{"formula": "α-quartz SiO2", "sg": "P3221", "case": "interstitial Au, charge 0, spin 1/2, about C1 symmetry, nucleus: O with 2 Si at 1.62 to 1.63 Å, 3.07 Å from the atom with the most spin", "xc": "HSE06 hybrid DFT", "remark": "this charge is never the stable one", "isotropic part of the ¹⁷O hyperfine tensor [MHz]": -13.3, "¹⁷O anisotropic HFCC A_aniso (A∥ = A_iso + 2A_aniso) [MHz]": -1.30, "¹⁷O CQ [MHz]": -5.47, "electric field gradient asymmetry parameter": 0.25, "Voronoi spin population of the atom [electrons]": 0.016, "Ns↑ − Ns↓ in the atom's PAW sphere [electrons]": 0.001}
{"formula": "initially bare Rh(100), after adsorbing 20.9 O per nm²", "case": "reaction H2O(g) → O(surface) + H2(g), 1.15 nm² cell", "xc": "r2SCAN+rVV10", "remark": "this method missed its lab check; a rebuilt layer, which a real surface needn't reach; its electronic state is in doubt; r2SCAN+rVV10's magnetism here may be an artefact; this coverage is unstable against its neighbours, or a lower structure was missed", "average reaction energy from zero to this coverage [eV]": 0.90}
{"formula": "amorphous HfO2 surface at a coverage of 6.7 OH per nm²", "case": "surface Hf atom (bonded to 6 O, and to N of the adsorbate; 3.2 Å below the adsorbate-free surface's top heavy atom) beside intact adsorbed NH3, adsorbed at an areal density of 0.84/nm²", "xc": "PBEsol ΔSCF on r2SCAN+rVV10 geometries", "remark": "its lab check passed, but had no case like this; one small patch, and a learned potential made the glass; less sure for a transition metal in a compound", "ΔEB(Hf 4f7/2) relative to the substrate line [eV]": 0.22}
{"formula": "a 7-layer stack of WS2 in AbA BcB CaC AbA BcB CaC AbA stacking", "case": "sites lettered from the bottom, anions in capitals", "xc": "rev-vdW-DF2", "remark": "not checked against measurements", "Δz between the facing atomic planes of layers 1 and 2 (bottom layer = 1) [Å]": 3.051, "Δz between the facing atomic planes of layers 2 and 3 (bottom layer = 1) [Å]": 3.051, "Δz between the facing atomic planes of layers 3 and 4 (bottom layer = 1) [Å]": 3.051, "Δz between the facing atomic planes of layers 4 and 5 (bottom layer = 1) [Å]": 3.051, "Δz between the facing atomic planes of layers 5 and 6 (bottom layer = 1) [Å]": 3.051, "Δz between the facing atomic planes of layers 6 and 7 (bottom layer = 1) [Å]": 3.051}
{"formula": "pristine ruthenium (0001) substrate", "case": "C atom (bonded to 3 H and Al, and to Ru of the surface; one of 2 alike) of intact adsorbed AlHMe2, adsorbed at an areal density of 0.99/nm²", "xc": "r2SCAN+rVV10", "remark": "at best metastable, as a reacted form is lower", "minimum C–H bond length [Å]": 1.09, "longest C-H bond distance [Å]": 1.11, "carbon–aluminum bond length [Å]": 1.99, "C(adsorbate)-Ru(surface) bond distance [Å]": 2.59, "height above the topmost non-hydrogen atom of the adsorbate-free surface [Å]": 2.6}
{"formula": "isolated neutral Be–La atom pair", "case": "lowest electronic state found, relative to the separated-atom limit", "xc": "scalar-relativistic ωB97M-V", "remark": "not checked against measurements", "interaction energy at a separation of 1.5 Å [eV]": 6.986, "interaction energy at a separation of 1.6 Å [eV]": 4.903, "interaction energy at a separation of 1.8 Å [eV]": 2.507, "interaction energy at a separation of 2 Å [eV]": 0.808, "interaction energy at a separation of 2.2 Å [eV]": -0.032, "interaction energy at a separation of 2.4 Å [eV]": -0.396}
{"formula": "an O vacancy near the interface of SiO2 on GaN(1-100)", "case": "4.3 Å into the amorphous SiO2 from interface 2, at a site bonded to 2 Si", "xc": "HISS", "remark": "one site in one model; shallow levels aren't counted", "most stable defect charge state with the Fermi energy at the valence-band maximum of GaN [e]": 2, "stable charge state for the Fermi level at the GaN conduction band minimum [e]": 0.00}
{"formula": "acetylacetone (enol) adsorbed on Si(111), with one H on each top Si atom", "case": "adsorbed as the whole molecule, 0.87 per square nanometre", "xc": "RPA@PBEsol//r2SCAN+rVV10", "remark": "not checked against measurements; at best metastable, as a reacted form is lower in r2SCAN+rVV10", "adsorption energy (negative if bound) [eV]": -0.28}
{"formula": "melt-quenched amorphous InGaZnO4 (quench rate 270 K/ps)", "case": "Ga atom (bonded to 4 O; 3.38 Å from the defect) at interstitial H (charge -1; as a hydroxyl; nearest metals Zn at 2.5 Å, Ga at 2.8 Å, In at 2.9 Å, Zn at 3.0 Å and Ga at 3.1 Å)", "xc": "r2SCAN meta-GGA", "remark": "such values missed their lab check; a learned potential made the glass; metals trap two of the electrons, and in HSE06 such forms are almost never as stable as charge +1; includes a lasting rearrangement of the glass; the sign means little, as η is near 1", "⁷¹Ga quadrupole coupling constant (C_Q) [MHz]": -15.5, "quadrupolar asymmetry parameter ηQ": 0.94}
{"formula": "clean (110) surface of tungsten", "case": "reaction Hf(MeCp)2Me(OMe) → C14H19HfO* + H* (by C-H scission; Hf(MeCp)2Me(OMe) = methoxo(methyl)bis(methylcyclopentadienyl)hafnium) at a full inhibitor layer of (dimethylamino)trimethylsilane (bound by SiMe3(NMe2) → SiC5H14N* + ½ H2; 2.0 per nm²), A = 1.48 nm², P = 10 Pa", "xc": "transition-state theory on optB88-vdW//r2SCAN+rVV10", "remark": "not checked against measurements; from a constrained structure, not a true saddle; the inhibitors move aside, over an unknown barrier; the top may be a constrained point on the way into the layer; with estimated vibrations", "Arrhenius activation energy referenced to the adsorbed state at 250 °C [eV]": 0.60, "log10 of the rate constant from the adsorbed state in s⁻¹ at 250 °C": 4.3, "base-10 logarithm of the reverse rate coefficient in s⁻¹ at 250 °C": 7.7, "log10 of the reaction probability per impingement at T = 250 °C": -10.6}
{"formula": "lone tungsten adatom on suspended monolayer 1H-MoS2 with one oxygen dopant replacing an S atom of the upper face", "xc": "RPBE on r2SCAN+rVV10 geometries", "remark": "the same calculation in r2SCAN+rVV10 missed its lab check; the atom pulls one of the sheet's from its place; a lower state that displaces an atom of the sheet isn't counted", "binding energy at the global-minimum site with respect to the free atom, positive if bound [eV]": 3.54, "energy relative to an adatom on the pristine sheet at its deepest site [eV]": -2.24}
{"formula": "O vacancy with added S near the amorphous Al2O3/amorphous InGaZnO4 interface", "case": "at a depth of 0.4 Å in amorphous Al2O3 from interface 2", "xc": "HSE06 hybrid DFT", "remark": "one site in one model; its depth differs with its charge", "net spin magnetic moment in charge state +4 [μ_B]": 0.00, "nearest-neighbour distance of the S atom (S–O), q = +4 [Å]": 1.603, "q_IAO(S), charge state +4 [e]": 0.96}
{"formula": "amorphous hydrogenated silicon carbide (a-SiC:H) containing 42 at.% hydrogen (Si40C44H60 model)", "case": "reaction Si-CH3 + H2 → Si-H + CH4 of one molecule with one Si-CH3 bond, at a representative 1.88 Å Si–C bond, with the attacked Si coordinated by 4 C, and the leaving C by 3 H and 1 Si at 109°, 112° and 113° to that bond", "xc": "r2SCAN on r2SCAN+rVV10 geometries", "remark": "not checked against measurements; the glass is a bond-switching model", "pre-reactive complex energy relative to the separated reactants (free molecule and empty glass) [eV]": 0.27}
{"formula": "the gas-phase dissociation SnFI2⁻ → SnFI⁻ + I", "xc": "ωB97M-V//ωB97X-D3(BJ)", "remark": "not checked against measurements", "dissociation energy at 0 K [eV]": 3.15}
{"formula": "shorted metal-ferroelectric-metal structure of Pca2_1 Hf0.5Zr0.5O2(001) with W(110) as top and bottom electrodes", "case": "8 cation planes thick, ordered alloy, bcc W strained to fit the film, abrupt single-domain model, polarization counted from cubic fluorite, with 1/2 O removed for each outermost cation at its top interface", "xc": "r2SCAN+rVV10", "remark": "not checked against measurements", "ΦBn(P↑) − ΦBn(P↓), averaged over both interfaces [eV]": -0.48, "excess energy of the P↑ state over the P↓ state [J/m^2]": 0.22, "top-electrode bias that makes the up and down polarization states degenerate, to first order [V]": -0.20}
{"formula": "amorphous In-Ga-Zn oxide (In:Ga:Zn = 3:1:2)", "case": "O atom (bonded to 2 In and 1 Zn; to 2 In, 1 Ga and 1 Zn without the defect; 1.69 Å from the defect) at an O vacancy (charge +2; the missing O was bonded to 2 In and 2 Zn; nearest metals Zn at 1.9 Å, In at 2.2 Å, In at 2.3 Å, Zn at 2.5 Å and In at 3.6 Å)", "xc": "r2SCAN meta-GGA", "remark": "not checked against measurements; a learned potential made the glass; without the cell's charged background, about 0.2 eV higher per unit of positive charge; with the core hole its sign may differ", "initial-state ΔBE(O 1s) vs. the O mean in the defect-free film [eV]": 0.02, "change in the atom's initial-state O 1s binding energy on introducing the defect [eV]": 0.47}
{"formula": "isolated neutral Sb–Te atom pair", "case": "lowest electronic state found, relative to the separated-atom limit", "xc": "scalar-relativistic Hartree-Fock", "remark": "not checked against measurements", "interaction energy at a separation of 0.35 Å [eV]": 9658.4, "interaction energy at a separation of 0.4 Å [eV]": 6771.5, "interaction energy at a separation of 0.45 Å [eV]": 4921.3, "interaction energy at a separation of 0.5 Å [eV]": 3653.1, "interaction energy at a separation of 0.6 Å [eV]": 2077.0, "interaction energy at a separation of 0.7 Å [eV]": 1225.7}
{"formula": "amorphous In-Ga-Zn-O (In:Ga:Zn = 1:2:1)", "case": "O atom (bonded to 2 In and 1 Ga; 3.93 Å from the defect) at interstitial H (charge -1; as a hydroxyl; nearest metals Ga at 2.3 Å, In at 2.5 Å, Ga at 2.6 Å, In at 2.8 Å and Ga at 2.9 Å)", "xc": "r2SCAN meta-GGA", "remark": "such values missed their lab check; a learned potential made the glass; it may ionize in a larger cell; metals trap two of the electrons, and in HSE06 such forms are almost never as stable as charge +1; includes a lasting rearrangement of the glass", "¹⁷O quadrupolar coupling constant C_Q [MHz]": 4.58, "quadrupolar asymmetry parameter ηQ": 0.40}
{"formula": "e + WOS2 → S + WOS+ + 2e (dissociative ionization, gas phase)", "xc": "B2GP-PLYP-D3(BJ)//ωB97X-D3(BJ)", "remark": "not checked against measurements; spin-contaminated", "minimum energy thermochemically required for the reaction at 0 K [eV]": 13.25}
{"formula": "SiH3I adsorbed on Si-terminated C54-TiSi2(111) precovered with 15.4 Si per nm²", "case": "1.36 nm² cell", "xc": "rev-vdW-DF2", "remark": "this method missed its lab check on clean surfaces; the layer is metastable", "adsorption energy E_ads (negative = bound) [eV]": -0.50}
{"formula": "dissociation of SiIN(C(CH3)(NCH3))(CH3)* into SiN(C(CH3)(NCH3))(CH3)* and I* on Si-terminated NiSi2(111)", "xc": "r2SCAN+rVV10//rev-vdW-DF2", "remark": "the same calculation in rev-vdW-DF2 missed its lab check", "energy barrier for the surface reaction from the adsorbed initial state [eV]": 0.27}
{"formula": "the gas-phase dissociative ionization e⁻ + GeCl3(OH) → GeCl2(OH)⁺ + Cl + 2 e⁻", "xc": "r2SCAN-D4//ωB97X-D3(BJ)", "remark": "not checked against measurements", "minimum energy thermochemically required for the reaction at 0 K [eV]": 12.13}
{"formula": "S at the 52.2° Σ75 (3 -4 0)/(2 -11 10) asymmetric GB in bcc Mo", "case": "lowest-energy configuration from the search, coverage 5.37 nm⁻²", "xc": "r2SCAN meta-GGA", "remark": "the solute changed the boundary's structure; a lower structure may exist", "minimum S-Mo internuclear distance [Å]": 2.34, "⟨q_Bader⟩ of solute S [e]": -1.10, "mean atomic volume of the S solutes from Voronoi tessellation [Å³]": 15.6}
{"formula": "O-enriched TiN(001)/monoclinic HfO2(010)/TiN(001) heterostructure (O excess of 3.7 nm⁻²)", "case": "Ti atom (bonded to 1 O at 1.95 Å, 4 N at 2.04 to 2.26 Å and 1 C at 2.08 Å; bonded to the added C; in the electrode's outer plane) at C on N's site (in the electrode's outer plane) in a stack", "xc": "PBEsol ΔSCF on r2SCAN geometries", "remark": "atoms' shifts narrowly missed their lab check; one small model of the interface", "Ti 2p3/2 core-level binding energy referenced to EF and calibrated against one experimental peak [eV]": 456.06, "Ti 2p core-level shift relative to the mean binding energy inside the defect-free electrode [eV]": 0.63, "Ti 2p binding energy shift due to initial-state effects, relative to the line averaged over the electrode interior before the defect is introduced [eV]": 0.52, "ΔEB(Ti 2p), final-state component, with zero at the mean line inside the electrode of the defect-free stack [eV]": 0.11}
{"formula": "Si_3≡Si• defect near the interface of the La-doped HfO2/SiO2/Si(001) stack", "case": "0.7 Å deep in Si, interface 4, bottom Si(001)/SiO2 interface", "xc": "HSE06 hybrid DFT", "remark": "one site in one model", "net spin magnetic moment in charge state +1 [μ_B]": 0.00, "closest-neighbor bond length of the Si atom, to another Si, charge state +1 [Å]": 2.311, "q_IAO(Si), charge state +1 [e]": 0.22}
{"formula": "isolated neutral Li–Ta atom pair", "case": "lowest electronic state found, relative to the separated-atom limit", "xc": "scalar-relativistic Hartree-Fock", "remark": "not checked against measurements; lacks spin-orbit coupling, which matters here", "interaction energy at a separation of 0.7 Å [eV]": 125.3, "interaction energy at a separation of 0.8 Å [eV]": 78.99, "interaction energy at a separation of 0.9 Å [eV]": 50.71, "interaction energy at a separation of 1 Å [eV]": 32.94, "interaction energy at a separation of 1.1 Å [eV]": 21.80, "interaction energy at a separation of 1.2 Å [eV]": 14.89}
{"formula": "dissociative attachment process e + SiFClI → F + SiClI⁻ in the gas phase", "xc": "r2SCAN-D4//ωB97X-D3(BJ)", "remark": "not checked against measurements", "minimum energy thermochemically required for the reaction at 0 K [eV]": 3.25}
{"formula": "La3Ga4Cl", "sg": "I4/mcm, #140", "case": "r2SCAN lattice parameters and atomic positions", "xc": "r2SCAN+SOC", "⟨vF⟩ [×10⁵ m/s]": 4.66}
{"formula": "the reaction Ni(tmeda)Cl2* + Si* → Ni(tmeda)Cl* + SiCl* on Ni-terminated δ-Ni2Si(100) (axes b < a < c)", "case": "tmeda: tetramethylethylenediamine", "xc": "harmonic transition-state theory on optB88-vdW//rev-vdW-DF2", "remark": "the same calculation in rev-vdW-DF2 missed its lab check on barriers; the surface itself rearranges", "log10 of the site-normalized forward rate constant in s⁻¹ at unit coverages, 200 °C": 5.0, "log10 of the site-normalized forward rate constant in s⁻¹ at unit coverages, 300 °C": 6.5, "log10 of the site-normalized forward rate constant in s⁻¹ at unit coverages, 400 °C": 7.5, "lg(k_rev/s⁻¹) at 300 °C, site-normalised, unit coverages": -3.4}
{"formula": "O in place of one Co atom in the top plane of the ferromagnetic Co(0001) surface", "case": "oxygen relaxes away from the ideal site", "xc": "r2SCAN+rVV10 on rescaled rev-vdW-DF2 geometries", "remark": "the same calculation in rev-vdW-DF2 missed its lab check on pure metals; metastable, as the impurity lies lower away from the site", "energy of substituting oxygen from gaseous H2O less H2 for cobalt, with the removed atom going to ferromagnetic solid cobalt [eV]": 1.13, "seg. energy (ref. like site at depth 4.0 Å, negative favors this site) [eV]": -1.82}
{"formula": "ZrCl3(AsH3)⁻ formation by gas-phase elimination of atomic Cl from ZrCl4(AsH3)⁻", "xc": "ωB97M-V//ωB97X-D3(BJ)", "remark": "not checked against measurements", "dissociation energy at 0 K [eV]": 5.00}
{"formula": "amorphous ZrO2 on amorphous Al2O3", "case": "Al atom (bonded to 6 O at 1.84 to 2.05 Å; 0.1 Å into the amorphous ZrO2 from the interface) in a stack", "xc": "HSE06 ΔSCF", "remark": "atoms' shifts narrowly missed their lab check; one small model of the interface; the frozen core made Al's shifts 12% off in test molecules; includes this model's interface dipole", "EB − ⟨EB⟩ for Al 2p (average taken inside the amorphous Al2O3) [eV]": -0.33}